{"compound": "monoclinic CaZrNb2O8", "space_group": "C2, #5", "system": "neutral O vacancy (site 3 of 4), 24-atom cell", "method": "GGA-PBE", "maximum displacement of a host atom from its unrelaxed position [Å]": 0.266}
{"compound": "Na2PtAs2", "space_group": "Cmcm", "method": "r²SCAN", "calculated band-gap energy [eV]": 0.00}
{"compound": "hcp Co", "space_group": "P63/mmc", "system": "(0001) surface, 5.9 Å film", "method": "EAM (force field)", "surface energy per unit area [J m-2]": 1.97, "experiment": "Co (β (HCP), P63/mmc): mean surface energy 2.1 J/m²"}
{"compound": "orthorhombic In2Al5GaAs8", "space_group": "Imm2, #44", "method": "SCAN", "reciprocal of the direction-averaged inverse hole effective mass [m₀]": 0.194}
{"compound": "monoclinic Bi3SbTe6", "space_group": "Cm, #8", "system": "ultrathin sheet, 2 layers", "method": "DFT-LDA", "calculated minimum direct band gap [eV]": 0.530}
{"compound": "hexagonal SrAlSi", "space_group": "P-6m2, #187", "system": "Sb-on-Si substitution, 1 in 8", "method": "r²SCAN", "density of states within about 0.4 eV of the Fermi energy [states/eV per atom]": 0.388}
{"compound": "NbSb2", "space_group": "C2/m", "system": "(110) surface, 10.0 Å film", "method": "GGA-PBEsol", "work function Φ [eV]": 4.66}
{"compound": "tetragonal Hf2TaNbC4", "space_group": "P4/mmm, #123", "method": "GGA-PBE", "density of states within about 0.2 eV of the Fermi energy [states/eV per atom]": 0.280, "GH [GPa]": 206.6, "E_Hill [GPa]": 496.6, "elastic constant C11 [GPa]": 540.5, "elastic constant C12 [GPa]": 177.1, "elastic constant C13 [GPa]": 111.0}
{"compound": "Cd5HgS6", "space_group": "P3m1", "system": "neutral Cd vacancy (site 4 of 5), 36-atom cell, from the pure elements", "method": "r²SCAN+rVV10", "remark": "doubtful: it includes the strain energy of another functional's geometry", "ΔEf [eV]": 4.31}
{"compound": "AlSb", "space_group": "F-43m", "system": "(110) surface, 13.1 Å film", "method": "r²SCAN", "surface energy per unit area [J m-2]": 0.66}
{"compound": "FeB-type ZrGe(010) slab", "system": "3.9 Å film", "method": "GGA-PBE", "work function Φ [eV]": 3.90}
{"compound": "1T-TiSe2", "space_group": "P-3m1, #164", "system": "ultrathin sheet, 1 layer", "method": "rSCAN", "remark": "doubtful", "work function Φ [eV]": 5.46}
{"compound": "tetragonal KLiTe", "space_group": "P4/nmm, #129", "system": "Na-on-K substitution, 1 in 8", "method": "GGA-PBEsol", "unit cell dimension a [Å]": 4.737, "lattice parameter c [Å]": 7.641, "mean distance between the dopant and its 9 nearest neighbours [Å]": 3.422, "relative variation of the volume per atom [%]": -1.628}
{"compound": "cubic NbO", "space_group": "Pm-3m, #221", "system": "neutral Nb vacancy, 24-atom cell, O-rich", "method": "GGA-PBE", "remark": "doubtful: it includes the strain energy of another functional's geometry", "ΔEf [eV]": -2.64}
{"compound": "cubic CdS", "space_group": "F-43m, #216", "method": "PET-OMAD-S+D3(BJ) (machine-learned potential)", "polycrystalline longitudinal sound velocity [km/s]": 4.141, "S-wave velocity of the polycrystalline material [km/s]": 1.763, "Debye temperature derived from elastic moduli [K]": 205.6, "experiment": "CdS (P63mc): longitudinal speed of sound 4.25 km/s (single crystal, low temperature, resonant Brillouin scattering), Debye temperature 219 K; CdS (wurtzite, P63mc): transverse speed of sound 1.84 km/s"}
{"compound": "wurtzite BeTe(11-20) slab", "system": "16.0 Å film", "method": "GGA-PBE", "surface energy per unit area [J m-2]": 0.37}